When a (100) film of K2NaScF6 (about 12 Å thick, with Cl for the outermost F) is calculated with DFT (LDA), the ionisation energy is 7.68 eV. When a (10-10)-oriented surface of Al2Ga3Y in No. 164 (film thickness 3.9 Å) is calculated with r2SCAN+SOC (remark: doubtful: it includes the strain energy of another functional's geometry), the surface energy is 1.10 J/m². We ran DFT-HSE06 on a Mn dopant on a Ge site (6-fold site) in Ge3N4 in No. 141 (1-in-12 replacement) (remark: doubtful: it includes the strain energy of another functional's geometry) and found that its substitution energy is -0.37 eV. When a (11-20)-oriented surface of ordered In0.75Al0.25As in No. 156 (film thickness 10.5 Å) is calculated with DFT-HSE06, the surface energy is 0.49 J/m². When the neutral Au vacancy (11-fold site) in Cu2Au7 in No. 189 (supercell of 27 atoms) is calculated with HISS (remark: doubtful), the average DOS within approximately ±0.4 eV of the Fermi level is 0.249 states/eV per atom. When Co3Ir3Ru in No. 176 is calculated with DFT-PBEsol, the a-axis lattice constant is 6.920 angstrom and the unit-cell parameter c is 4.191 angstrom. When Rb substituting for Ba in Ba2MgPd4In3 in C222 (1 in 6) is calculated with PET-OMat-S (machine-learned potential), the substitution energy is 1.46 eV. When Ni3CdCs4F12 in No. 166 is calculated with r2SCAN+rVV10, the calculated widest DOS gap near the Fermi level EF is 2.999 eV and the calculated ε(lowest unoccupied) − ε(highest occupied) is 2.999 eV. We ran DFT-PBEsol on MoMnInScO6 in No. 146 and found that its magnetic moment per atom is 0.70 μB/atom. We ran PBEsol+DMFT on a (100)-oriented surface of NiPt8 in No. 139 (film thickness 8.2 Å) and found that its largest persistent d-electron local moment in the paramagnet is 0.497 μ_B, its largest instantaneous d-shell magnetic moment is 1.064 μ_B and its quasiparticle mass enhancement 1/Z is 1.237. We ran DFT-r2SCAN on a (11-20)-oriented surface of AuLiH2 in No. 166 (film thickness 4.7 Å) and found that its conduction band minimum below the vacuum level is 3.20 eV. We ran DFT-HSE06 on a (100)-oriented surface of Pd8Cr in No. 139 (film thickness 8.2 Å) (remark: not the ground state) and found that its average DOS within approximately ±0.2 eV of the Fermi level is 0.512 states/eV per atom, its spin polarization ratio near the Fermi energy is 48.23 % and its maximum spin magnetic moment on a single atom is 3.560 μ_B. When a (10-10)-oriented surface of Zr2Si in No. 189 (film thickness 19.0 Å) is calculated with DFT-HSE06, the calculated VBM–CBM gap is 0.00 eV. As measured, bulk Zr2Si (tetragonal, I4/mcm) has a band gap of 0 eV (metallic, no gap). When PtSnS3Se in No. 8 is calculated with rVV10, the softest optical mode frequency at q = 0 (negative if unstable) is 48.12 cm⁻¹. When a neutral Mg-on-Ir antisite in RhIrTiMg in No. 216 (supercell of 32 atoms) is calculated with DFT-HSE06, the average DOS within approximately ±0.4 eV of the Fermi level is 0.207 states/eV per atom. We ran EAM (force field) on a (0001)-oriented surface of Mo4Ti in No. 166 (film thickness 9.1 Å) and found that its surface energy is 2.76 J/m².